DFT results

Q: What does r2SCAN + spin-orbit coupling give for NiPdCu₂ (space group P4/mmm)?
A: The MCA constant is -0.97 MJ/m³ and the magnetocrystalline anisotropy energy is -0.29 meV per magnetic atom.